| Compound | Space group | Functional | Formation energy from the elements [eV atom⁻¹] | experiment |
|---|---|---|---|---|
| Ti$_3$Pt$_4$Zn$_2$ | C2/m, No. 12 | r²SCAN | -0.81 | - |
| Sc5P4S | I4/m | r²SCAN | -1.83 | - |
| Rb$_2$PbCuF$_6$ | I4/m, No. 87 | r²SCAN | -2.51 | - |
| Cs$_4$PbGe$_3$Br$_{12}$ | Im-3m, No. 229 | r²SCAN+rVV10 | -1.28 | - |
| CdO | Pm-3m, No. 221 | r²SCAN | -0.83 | CdO (Fm-3m): formation enthalpy -258 kJ/mol (298 K) |
| Sr$_2$LaNbO$_6$ | P2$_1$/c, No. 14 | r²SCAN | -3.29 | - |
| Sc$_2$BiP | P6$_3$/mmc, No. 194 | r²SCAN | -1.24 | - |
| BaPtBi | P-6m2 | r²SCAN+rVV10 | -0.86 | - |
| Y$_2$Sc$_4$Ga$_3$N$_3$ | C2/c, No. 15 | r²SCAN | -1.37 | - |
| CsK$_2$As | Fm-3m, No. 225 | r²SCAN+rVV10 | -0.48 | - |
| Tl$_2$ScIO$_8$ | Cmmm, No. 65 | r²SCAN | -1.18 | - |
| ScNbSb | Pnma, No. 62 | r²SCAN | -0.68 | - |